Rb2KNb3O9 in P3m1; N12; volume 13 A^3/atom
CaPtGe in P31m; optB88-vdW; near-Fermi-level density of states (DOS, window half-width ≈ 0.4 eV) 0.455 states/eV per atom
Mg2SiO4 (magnesium orthosilicate) in P-3m1, Ir at the Mg position (site 1 of 2), 1/12 substitution; r2SCAN; calculated largest energy gap near the Fermi level 2.324 eV; calculated energy gap between occupied and unoccupied states 0.000 eV; vs observed: undoped Mg2SiO4 (forsterite, Pnma): band gap 7.8 eV
PdNb2Te6 in C2/m; HSE06; calculated E_gap 0.0 eV